At the rev-vdW-DF2 level, an ordered monolayer of the thiol C11H24OS (R-SH → RS* + H*, R = 11-hydroxyundecyl, H* on a surface anion) on bare (101̄0) surface of GaN (3.04 molecules per square nanometre, with 1 in the computational cell) (remark: this kind of calculation missed its lab check) shows a ML thickness (top atom of uncoated substrate to top atom of film, leaving out H) of 9.7 Å.
At the LAK on r²SCAN geometries level, a Ga atom (bonded to 4 O; 2.72 Å from the defect) at an O vacancy (charge +2; the missing O was bonded to 3 Ga; nearest metals Ga at 1.6 Å, Ga at 2.5 Å, Ga at 2.7 Å, Ga at 3.2 Å and Ga at 3.3 Å) in amorphous Ga2O3 (remark: such values missed their lab check; a learned potential made the glass) shows a ⁷¹Ga quadrupole coupling constant (C_Q) of 7.4 MHz.
According to r2SCAN, (110) cleavage through a layer of interstitial H in gallium arsenide in F4̄3m (H sheet density 4.4 nm⁻² (1 per primitive in-plane cell), no net charge, cleaved between atomic layers 2.00 Å apart, mixed Ga/As termination on each side) (remark: not checked against measurements; the guests' form in the crystal is probably only metastable) has a relaxed ΔW_sep per H atom (bulk-to-surface E_seg, negative if embrittling) of -1.22 eV, a relative shift of the relaxed separation work from the pure-crystal value of -60.3 % and a Griffith work of fracture after relaxation (both fracture surfaces together) of 0.566 J m⁻².
According to BEEF-vdW on rev-vdW-DF2 geometries, an ordered monolayer of the phosphonic acid C12H11O3P (R-PO(OH)2 → RPO3H* + ½ H2, R = biphenyl-4-yl) on clean Ag(111) (3.97 molecules per square nanometre, with 2 in the computational cell) (remark: this kind of calculation missed its lab check; such changes were mostly too negative) has a work function shift ΔΦ on coating of -0.45 eV.